Q: What does r2SCAN+U give for FeVF7 [Imma]?
A: The maximum local magnetic moment is 4.09 Bohr magnetons, the net magnetization is 0.00 T and the lowest energy among non-FM spin configurations, referenced to FM is -31.4 meV per magnetic atom.

Task: estimate the r²SCAN result for Be2InSi2N5 [P21].
Answer: mass density 4.51 g/cc, energy relative to the most stable decomposition products 86 meV atom⁻¹ and atomisation energy per atom 5.38 eV/atom

Task: estimate the r²SCAN result for Ca2RuO5 [P21/c].
Answer: maximum local magnetic moment 0.88 Bohr magnetons, net magnetization 0.00 T and lowest energy among non-FM spin configurations, referenced to FM -8 meV per magnetic atom

Q: What does r2SCAN+U give for YCu2O4 [C2/c]?
A: The enthalpy of formation is -1.93 eV/atom.

Q: What does r²SCAN give for Li5NbO4 [P21/m]?
A: The mass density is 3.60 g/cc, the energy relative to the most stable decomposition products is 54 meV atom⁻¹ and the atomisation energy per atom is 4.75 eV/atom.

Q: What does r2SCAN+U, by a search for non-collinear orders give for Li3Mg2Mo3O8 [I213]?
A: The total magnetic moment allowing for noncollinear order is 0.00 μB per formula unit.

Task: estimate the r2SCAN+rVV10 result for the (10-1) surface of SnTeSe [P21/m].
Answer: surface energy σ 0.23 J/m2

Q: What does r2SCAN+U+rVV10 give for Cr2SnO5 [Cc]?
A: The net magnetic moment μ is 0.00 Bohr magnetons per atom.

Q: What does r²SCAN give for La5Rh3Se2 [P-3m1]?
A: The atomic volume is 27.1 Å³/atom.

Q: What does r2SCAN+U give for Mn2Fe8O5(PO4)5 [C2/c]?
A: The atomic volume is 11.3 Å³/atom.

Task: estimate the r²SCAN result for V2AuGe [Pmmn].
Answer: enthalpy of formation -0.28 eV/atom

Q: What does r²SCAN give for In7Si [P21/m]?
A: The density of states at the Fermi level is 0.35 per eV per atom.

Q: What does r²SCAN give for Mg2Mn3Ga [R-3m]?
A: The enthalpy of formation is -0.08 eV/atom.

Q: What does r²SCAN give for Co3Si [Cmcm]?
A: The maximum local magnetic moment is 1.93 Bohr magnetons, the net magnetization is 0.95 T, the absolute spin polarisation at the Fermi level is 3 % and the lowest energy among non-FM spin configurations, referenced to FM is 47 meV per magnetic atom.

Task: estimate the r²SCAN result for V6IrSi [Pm-3].
Answer: bulk modulus B0 230 GPa

Task: estimate the r2SCAN+U result for TiRuO4 [P-421m].
Answer: atomic volume 10.6 Å³/atom

Task: estimate the r2SCAN+rVV10 result for Al2SbAs [P-4m2].
Answer: bulk modulus B0 66 GPa

Q: What does the learned potential PET-OMATPES, at its own relaxed structure and not DFT's give for Ag4HfV4O14 [R-3]?
A: The MLIP-relaxed volume is 17.96 Å³/atom, the MLIP formation energy (MLIP-relaxed structures) is -2.014 eV/atom and the ML-potential decomposition energy (negative if stable, all structures relaxed with the same potential) is 56 meV atom⁻¹.

Task: estimate the r2SCAN+rVV10 result for Ga3CrTe6 [P21/m].
Answer: mass density 5.87 g/cc, energy relative to the most stable decomposition products 46 meV atom⁻¹, atomisation energy per atom 3.14 eV/atom and density of states at the Fermi level 0.18 per eV per atom

Task: estimate the r²SCAN result for Ca2RuIn [R3m].
Answer: maximum local magnetic moment 0.05 Bohr magnetons, net magnetization 0.00 T and absolute spin polarisation at the Fermi level 1 %

Task: estimate the r2SCAN+U+rVV10 result for MnBr2 [P-3m1].
Answer: enthalpy of formation -1.26 eV/atom
In experiments on MnBr2 (P-3m1), the formation enthalpy is -379.4 kJ/mol, or -1.311 eV/atom (298 K).

Q: What does r²SCAN give for AlS [P63/mmc]?
A: The enthalpy of formation is -1.02 eV/atom.

Task: estimate the r²SCAN result for Ru3Pt3Ga [P-1].
Answer: energy relative to the most stable decomposition products 44 meV atom⁻¹, atomisation energy per atom 5.77 eV/atom and density of states at the Fermi level 0.70 per eV per atom

Task: estimate the r2SCAN+rVV10 result for GaGeCO6 [Cmce].
Answer: maximum local magnetic moment 0.57 Bohr magnetons, net magnetization 0.00 T and lowest energy among non-FM spin configurations, referenced to FM -2 meV per magnetic atom